Calculated properties

| Compound | Functional | log10 of the forward rate coefficient in s⁻¹ at 200 °C | log10 of the forward rate coefficient in s⁻¹ at 300 °C | log10 of the forward rate coefficient in s⁻¹ at 400 °C | lg(k_rev/s⁻¹) at 300 °C, site-normalised, unit coverages |
|---|---|---|---|---|---|
| SiBrI* ⟶ SiI* + Br* on the Si-terminated ZrSi2(021) surface (c < a < b) | harmonic transition-state theory on RPBE//rev-vdW-DF2 | 9.1 | 9.7 | 10.1 | 1.7 |